First-principles data

Task: estimate the mBEEF result for PtNiAl<sub>2</sub> (P4/mmm, tetragonal).
Answer: density of states within about 0.2 eV of the Fermi energy 0.355 states/eV per atom, avg. Fermi velocity v<sub>F</sub> 7.547 10⁵ m/s and E − E(Fm-3m) 33.92 meV/atom

Q: What does LDA give for CoPt<sub>2</sub>Si<sub>6</sub> (P-3m1, trigonal)?
A: The density of states within about 0.2 eV of the Fermi energy is 0.183 states/eV per atom.

Q: What does MS-B86bl give for NiInBi (P6<sub>3</sub>mc, hexagonal)?
A: The density of states within about 0.2 eV of the Fermi energy is 0.556 states/eV per atom.

Q: What does HSE06 give for Ti3ReNi2 (P4/mmm) (+3% uniaxial strain along [100])?
A: The density of states within about 0.2 eV of the Fermi energy is 0.690 states/eV per atom, the strain energy E<sub>s</sub> is 9.106 meV/atom and the uniaxial stress σ (positive in tension) is 6.864 GPa.

Q: What does HSE06 give for In<sub>2</sub>Al<sub>2</sub>As<sub>3</sub>N (Amm2, orthorhombic)?
A: The density of states within about 0.2 eV of the Fermi energy is 0.060 states/eV per atom.

Task: estimate the SCAN+rVV10 result for Ba<sub>2</sub>RuRhGe<sub>2</sub> (P-4m2, tetragonal) (uniaxially strained by +1% along [100]).
Answer: density of states within about 0.2 eV of the Fermi energy 0.551 states/eV per atom, strain energy E<sub>s</sub> 0.753 meV/atom and uniaxial stress σ (positive in tension) 1.197 GPa

Task: estimate the rVV10 result for ScGeSbTe4 (R3m).
Answer: density of states within about 0.2 eV of the Fermi energy 0.094 states/eV per atom

Q: What does PBEsol give for Sr2Fe2OS2Cl2 (I4/mmm) (-2% uniaxial strain along [001])?
A: The density of states within about 0.2 eV of the Fermi energy is 0.470 states/eV per atom, the spin polarization near E<sub>F</sub> is -50.03 %, the maximum spin magnetic moment on a single atom is 3.340 μ_B, the strain energy E<sub>s</sub> is 2.102 meV/atom and the uniaxial stress σ (positive in tension) is -1.769 GPa.

Q: What does LDA give for MgCdSSe (P4/mmm, tetragonal)?
A: The density of states within about 0.2 eV of the Fermi energy is 0.104 states/eV per atom.

Q: What does r2SCAN+rVV10 give for Sc3SbSe2 (Immm) (at 0.5 GPa)?
A: The density of states within about 0.2 eV of the Fermi energy is 0.512 states/eV per atom.

Q: What does PBEsol+SOC give for TiFeCoSi (F-43m, cubic)?
A: The density of states within about 0.2 eV of the Fermi energy is 0.502 states/eV per atom, the maximum spin magnetic moment on a single atom is 0.578 μ_B and the maximum absolute local orbital moment is 0.009 μ_B.

Q: What does PBEsol give for ordered MoSn<sub>1.5</sub>Ge<sub>0.5</sub> (Fmm2, orthorhombic) (constrained to the Mo<sub>2</sub>Sn<sub>3</sub>Pb lattice)?
A: The density of states within about 0.2 eV of the Fermi energy is 0.489 states/eV per atom.

Q: What does HSEsol give for Ta<sub>2</sub>W<sub>7</sub> (P-3m1, trigonal)?
A: The density of states within about 0.2 eV of the Fermi energy is 0.281 states/eV per atom.

Task: estimate the r2SCAN-L result for ZrRh<sub>2</sub>Cu (Fm-3m, cubic) (constrained to the NbRh<sub>2</sub>Cu lattice).
Answer: density of states within about 0.2 eV of the Fermi energy 0.852 states/eV per atom and avg. Fermi velocity v<sub>F</sub> 2.776 10⁵ m/s

Task: estimate the r2SCAN+rVV10 result for VNi (P2<sub>1</sub>/m, monoclinic).
Answer: density of states within about 0.2 eV of the Fermi energy 1.155 states/eV per atom and avg. Fermi velocity v<sub>F</sub> 2.595 10⁵ m/s

Task: estimate the LDA result for MnFe2Al (Fm-3m) (remark: not the ground state).
Answer: density of states within about 0.2 eV of the Fermi energy 0.717 states/eV per atom, avg. Fermi velocity v<sub>F</sub> 1.033 10⁵ m/s, spin polarization near E<sub>F</sub> 83.09 % and maximum spin magnetic moment on a single atom 2.005 μ_B

Task: estimate the AM05 result for TaTiMo2 (C2/m) (on the lattice of TaWMo2).
Answer: density of states within about 0.2 eV of the Fermi energy 1.167 states/eV per atom and avg. Fermi velocity v<sub>F</sub> 4.441 10⁵ m/s

Q: What does PBEsol give for CuGeP<sub>2</sub> (I-42d, tetragonal) (biaxial ε<sub>∥</sub> = +2%, (001) plane)?
A: The density of states within about 0.2 eV of the Fermi energy is 0.491 states/eV per atom, the strain energy E<sub>s</sub> is 4.249 meV/atom and the average in-plane stress (tensile positive) is 1.931 GPa.

Q: What does PBEsol give for Ca<sub>3</sub>Mg (Pm-3m, cubic)?
A: The density of states within about 0.2 eV of the Fermi energy is 1.231 states/eV per atom.

Q: What does HSE06 give for VPbO<sub>2</sub> (R-3m, rhombohedral) (under uniaxial strain of +3% in the [1-100] direction, other dimensions fixed)?
A: The density of states within about 0.2 eV of the Fermi energy is 0.102 states/eV per atom, the spin polarization near E<sub>F</sub> is 23.29 %, the maximum spin magnetic moment on a single atom is 1.700 μ_B and the uniaxial stress σ (positive in tension) is 2.508 GPa.

Q: What does HSE06 give for Ti4C3 (R3m)?
A: The density of states within about 0.2 eV of the Fermi energy is 0.528 states/eV per atom.

Q: What does PBEsol give for InMnSn (P4/nmm, tetragonal)?
A: The density of states within about 0.2 eV of the Fermi energy is 0.614 states/eV per atom, the arithmetic mean of the Voigt and Reuss shear moduli is 38.53 GPa, the polycrystalline Young's modulus (Hill) is 96.04 GPa, the C<sub>11</sub> is 98.69 GPa, the C<sub>12</sub> is 40.11 GPa and the C<sub>13</sub> is 35.13 GPa.

Task: estimate the r²SCAN result for HfIr<sub>2</sub>In (P4/mmm, tetragonal).
Answer: density of states within about 0.2 eV of the Fermi energy 0.290 states/eV per atom, avg. Fermi velocity v<sub>F</sub> 6.685 10⁵ m/s, direction-averaged Drude plasma frequency 4.691 eV, ω<sub>p</sub> (basal plane) 2.202 eV, unscreened plasma frequency along c 7.504 eV and ρ<sub>0λ</sub> averaged over transport directions 16.00 10⁻¹⁶ Ω m²

Q: What does r²SCAN give for Ta<sub>2</sub>PdAu<sub>3</sub> (P4mm, tetragonal)?
A: The density of states within about 0.2 eV of the Fermi energy is 0.578 states/eV per atom.

Task: estimate the HSE06 result for Y<sub>3</sub>Ni<sub>2</sub>Au (P4/mmm, tetragonal).
Answer: density of states within about 0.2 eV of the Fermi energy 0.534 states/eV per atom, arithmetic mean of the Voigt and Reuss shear moduli 32.68 GPa, polycrystalline Young's modulus (Hill) 87.17 GPa, C<sub>11</sub> 132.8 GPa, C<sub>12</sub> 65.20 GPa and C<sub>13</sub> 59.57 GPa

Q: What does PBEsol give for ordered Mg<sub>0.5</sub>Zn<sub>0.5</sub>Sr (Fm-3m, cubic)?
A: The density of states within about 0.2 eV of the Fermi energy is 0.732 states/eV per atom, the avg. Fermi velocity v<sub>F</sub> is 4.543 10⁵ m/s, the arithmetic mean of the Voigt and Reuss shear moduli is 14.66 GPa, the polycrystalline Young's modulus (Hill) is 36.42 GPa, the C<sub>11</sub> is 35.93 GPa and the C<sub>12</sub> is 17.31 GPa.

Task: estimate the HISS result for ZrVB<sub>4</sub> (Immm, orthorhombic) (constrained to the TaVB<sub>4</sub> lattice).
Answer: density of states within about 0.2 eV of the Fermi energy 0.246 states/eV per atom

Task: estimate the PBEsol result for Nb<sub>4</sub>Ru (Fmmm, orthorhombic).
Answer: density of states within about 0.2 eV of the Fermi energy 1.097 states/eV per atom, arithmetic mean of the Voigt and Reuss shear moduli 54.75 GPa, polycrystalline Young's modulus (Hill) 150.8 GPa, ν (Hill average) 0.377, longitudinal wave velocity of the polycrystalline aggregate 5.424 km/s and transverse wave speed c<sub>T</sub> in a polycrystalline solid 2.411 km/s

Task: estimate the HSE06 result for MgZrCo4 (F-43m).
Answer: density of states within about 0.2 eV of the Fermi energy 0.338 states/eV per atom, spin polarization near E<sub>F</sub> 6.91 % and maximum spin magnetic moment on a single atom 1.962 μ_B

Task: estimate the r2SCAN+rVV10 result for CaLa2CrO6 (R-3) (remark: doubtful: the run may have ended in a false, metastable or unconverged electronic or spin state).
Answer: density of states within about 0.2 eV of the Fermi energy 0.529 states/eV per atom and spin polarization near E<sub>F</sub> 100 %

Task: estimate the HSE06 result for Ir2Cu3Al3 (P-62m).
Answer: density of states within about 0.2 eV of the Fermi energy 0.209 states/eV per atom

Q: What does rev-vdW-DF2 give for In<sub>3</sub>GaP<sub>2</sub>Sb<sub>2</sub> (R3m, rhombohedral) (biaxial ε<sub>∥</sub> = +3.6%, (0001) plane)?
A: The density of states within about 0.2 eV of the Fermi energy is 0.060 states/eV per atom, the strain energy E<sub>s</sub> is 23.09 meV/atom and the average in-plane stress (tensile positive) is 3.198 GPa.